First-principles data

* L12 AgPt<sub>3</sub> (space group Pm-3m, No. 221): HSE06 D(E) averaged from about 0.4 eV below to about 0.4 eV above E<sub>F</sub> 0.627 states/eV per atom
* CsHg<sub>2</sub>InSe<sub>4</sub> (cesium mercury indium selenide) (space group I222, No. 23): HSE06 theoretical widest band gap in the vicinity of the Fermi level 2.465 eV, theoretical highest occupied to lowest unoccupied eigenvalue gap 2.465 eV